Simulation summary

Ba2MnI6 in P21/c / r2SCAN+U+rVV10 / largest local moment 4.61 μB / saturation magnetisation μ_0M_s 0.00 T / magnetic energy difference ΔE = E_other − E_FM (lowest-energy other order) -1 meV per magnetic atom
Fe3Co3Ga2 in Pmmm / DFT-r2SCAN / cell volume per atom 12 Å^3/atom